Computed values

| compound | space group | system | lab value | method | remark | electron affinity [eV] |
|---|---|---|---|---|---|---|
| actinium gallium fluoride AcGaF$_6$ | R$\bar{3}$m | (11$\bar{2}$0) face, 3.6 Å film | - | r2SCAN meta-GGA | - | 2.45 |
| Mo2SSe3 | Pmc21 | sheet, 1 layer | - | rVV10 | doubtful | 4.32 |
| aluminum oxide Al$_2$O$_3$ | C2/c | (0 0 1) face, 11.6 Å film | Al2O3 (phase not stated): electron affinity 1.92 eV | HSE06 hybrid DFT | - | 1.89 |
| Ge1 Hg1 K2 Se4 | I$\bar{4}$2m | (1 0 0) face, 4.0 Å film | - | r2SCAN meta-GGA | - | 3.19 |
| mercury zinc oxide HgZnO$_2$ | I$\bar{4}$2d | (1 1 0) face, 8.8 Å film | - | DFT-LDA | - | 5.26 |
| cubic Rb$_3$Bi | - | (1 1 0) face, 6.3 Å film | - | r2SCAN meta-GGA | - | 1.89 |
| scheelite-type SrCrO$_4$ | - | (0 0 1) face, 12.3 Å film | - | HSE06 hybrid DFT | - | 4.12 |
| beryllium zinc sulfide BeZnS$_2$ | Pmc2$_1$ | (0 1 0) face, 12.5 Å film | - | r²SCAN+D3(BJ) | - | 2.65 |
| Ti2Te3 | C2/m | (010) surface, 3.7 Å film | - | r2SCAN meta-GGA | - | 4.63 |
| Cu2ZnBr4 | I-42m | (101) surface, 10.0 Å film | - | EV93 | - | 3.05 |
| Ga4BNP4 | Cm | (010) surface, 3.6 Å film | - | HSE03 | - | 3.48 |
| Bi1 Sb1 Se2 Te1 | R3m | nanosheet, 2 layers | - | HSE06@PBE | - | 4.56 |
| cadmium mercury telluride Cd$_2$HgTe$_3$ | Pmn2$_1$ | (1 0 0) face, 9.2 Å film | - | r²SCAN+D3(BJ)-ATM | - | 3.91 |
| Ga2 P1 Sb1 | Cm | (0 1 0) face, 6.1 Å film | - | DFT (PBEsol) | - | 4.89 |
| calcium oxide CaO$_2$ | Pna2$_1$ | (0 1 0) face, 7.2 Å film | - | DFT (PBEsol) | - | 1.53 |
| cadmium zirconium fluoride CdZrF$_6$ | Fm$\bar{3}$m | (0 0 1) face, 16.9 Å film | - | HSEsol | - | 3.66 |
| Al1 As1 In1 Sb1 | P3m1 | (11$\bar{2}$0) face, 8.6 Å film | - | DFT (PBEsol) | - | 3.91 |
| NaPbIrH6 | F-43m | (110) surface, 7.8 Å film | - | HISS | - | 2.56 |
| Cs1 H1 O1 | Pnma | (1 0 0) face, 6.6 Å film | - | DFT-LDA | - | 1.17 |
| Pt4 S2 Se3 Te3 | - | nanosheet | - | vdW-DF-cx | doubtful | 4.25 |
| Cd4 Hg1 Se1 Te4 | Cm | (0 1 0) face, 6.8 Å film | - | HISS | - | 3.65 |
| cesium vanadium oxide CsVO$_3$ | Pbcm | (0 1 0) face, 18.2 Å film | - | HSEsol | - | 2.62 |
| Ba2 Li2 P1 Sb1 | P$\bar{6}$m2 | (11$\bar{2}$0) face, 7.0 Å film | - | DFT (PBEsol) | - | 2.59 |
| InAlAs2 | P3m1 | (11-20) surface, 16.6 Å film | - | rVV10 | - | 4.21 |